Compound	System	Method	Remark	Result
gas-phase reaction Ni(CO)3(NH3) → Ni(CO)3 + NH3	-	PBE0-D3(BJ)	-	reactant Ni-N distance to the leaving group 2.103 Å; total WMBO to the leaving ligand 0.18; inverse compliance constant of the breaking bond 81 N/m; atoms-in-molecules (AIM) charge on the leaving ligand in the reactant 0.12 e; unrelaxed electronic dissociation energy 96 kJ/mol
bcc Ta(110)/fcc Cu(111) interface	written bottom/top, 10:14 surface unit cells matched, mismatch strain up to 1.6%, each crystal twisted by 9° from the previous one (close-packed rows)	RPBE	the same calculation in r2SCAN missed its lab check; an idealized interface	work of adhesion between the lower Ta and the upper Cu 2.79 J/m2